Calculated properties

Crystal & Symmetry & Case & Method & Remark & Result \\
\hline
Ga$_5$PAs$_3$Sb & No. 44 & - & GGA-PBEsol & without LO-TO splitting & highest optical phonon frequency at Γ 339 cm^-1 \\
InAlCu$_2$Y & No. 107 & at 5 GPa & GGA-PBEsol & - & volume 17.6 Å³ per atom \\
CuYSTe & No. 166 & - & rev-vdW-DF2 & - & electron effective mass m* 0.66 m0 \\
sodium hexafluoroiridate(IV) (Na$_2$IrF$_6$) & No. 162 & - & GGA-PBEsol & - & volume 13.4 Å³ per atom \\
SnGeSe$_2$ & No. 12 & - & r²SCAN & - & E$_{form}$ -0.26 eV/atom \\
Al$_2$GaIn$_3$Sb$_6$ & No. 8 & Cm order with 50% unlike pairs & GGA-PBEsol & doubtful: the gap is so narrow that the bands may be crossed or inverted & computed bandgap 0.06 eV \\
ordered In$_{0.5}$Ga$_{0.25}$Al$_{0.25}$N & No. 38 & uniaxial strain ∥ [100]: +1%, transverse dimensions constant & GGA-PBEsol & - & median of the energy distribution of optical transitions 5.630 eV; strain energy per atom 1.126 meV/atom; uniaxial stress (tension positive) 2.877 GPa \\
LiTaO3 & R-3c & - & r2SCAN+SOC & doubtful & hole conductivity effective mass (directional harmonic mean) 0.834 m0 \\
SnCoAg$_2$S$_4$ & No. 82 & -0.5% biaxial strain in the (001) plane & r²SCAN & - & (001) out-of-plane strain 0.763 % \\
Sn$_2$CuNi$_8$In & No. 156 & - & HSE & - & volume 12.8 Å³ per atom \\
aluminum vanadate (AlVO$_4$) & No. 141 & on the lattice of ScVO4 & HSE06+BSE & - & E$_B$ of the lowest-lying direct exciton 1.599 eV; excitation energy of the lowest-lying bright excitonic state 3.093 eV; optical reflectivity at a wavelength of 589 nm 14.29 %; refractive index at a wavelength of 589 nm 2.215 \\
Pt$_9$FeMo$_2$ & No. 123 & on the lattice of Cr2FePt9 & r²SCAN & - & density of states N(E) averaged over approximately E$_F$ ± 0.4 eV 0.923 states/eV per atom; spin polarisation near the Fermi level 4.60 %; Voigt–Reuss–Hill shear modulus 99.86 GPa; Young's modulus (Voigt–Reuss–Hill average) 269.3 GPa; stiffness matrix element C11 388.3 GPa; stiffness matrix element C12 268.4 GPa \\
tristrontium aluminate (Sr$_3$Al$_2$O$_6$) & No. 139 & - & PBEsol+D3(BJ) & - & electron effective mass m* 0.55 m0 \\
MnNb$_2$Se$_4$ & No. 12 & spins alternating (110) planes & HSE & - & total magnetic moment per atom 0.00 Bohr magnetons per atom \\
Rh$_3$IrTi$_4$As$_4$ & No. 215 & - & LDA & - & hole conductivity effective mass (directional harmonic mean) 0.568 m0 \\
Sc6WO12 & R-3 & +2% uniaxial strain along [1-100] & MACE-MPA-0 (machine-learned potential) & - & strain energy per atom 2.560 meV/atom; uniaxial stress (tension positive) 3.504 GPa \\
VTe2 & P63mc & at 2 GPa & PBEsol+DMFT & - & largest long-lived d-shell local moment in the paramagnetic state 0.848 μ_B; largest instantaneous d-shell magnetic moment 2.088 μ_B; ratio of the quasiparticle effective mass to the band mass 1.801 \\
Ti5Ir & P4/mmm & - & PET-OMAD-S (machine-learned potential) & - & Voigt–Reuss–Hill shear modulus 44.34 GPa; Young's modulus (Voigt–Reuss–Hill average) 118.7 GPa; relative energy E$_{rel}$ (reference: C2/m structure) 61.69 meV/atom; ν (Hill average) 0.339; aggregate compressional wave velocity V$_P$ 4.906 km s⁻¹; transverse sound velocity v$_t$ of the polycrystalline aggregate 2.424 km s⁻¹ \\
C$_{16}$H$_8$N$_2$ & No. 2 & - & LDA & - & electron effective mass m* 2.31 m0 \\
tungsten pentoxide (W$_2$O$_5$) & No. 15 & - & PET-MAD-S 1.6 (machine-learned potential) & - & volume 11.8 Å³ per atom \\
MnGdSi & No. 129 & - & PBEsol+DMFT & - & largest long-lived d-shell local moment in the paramagnetic state 1.933 μ_B; largest instantaneous d-shell magnetic moment 2.620 μ_B \\
monoclinic CaGe$_2$O$_5$ & - & at 8 GPa & GLLB-SC & - & electron effective mass m* 0.40 m0 \\
C$_{10}$H$_{14}$N$_4$NiO$_{10}$ & No. 2 & - & PBEsol+SOC & - & total magnetic moment per atom 0.05 Bohr magnetons per atom \\
SnZnNb$_4$C$_2$ & No. 187 & - & r²SCAN & - & density of states N(E) averaged over approximately E$_F$ ± 0.2 eV 0.497 states/eV per atom \\